Simulation summary

- K2CaH4 in I4/mmm: DFT (LDA) electron effective mass 0.87 m_e
- orthopyroxene MgGeO$_{3}$, (001) biaxial strain, ε$_{∥}$ = -2.25%, ε$_{⊥}$ = 0: DFT-HSE06 electron effective mass 0.40 m_e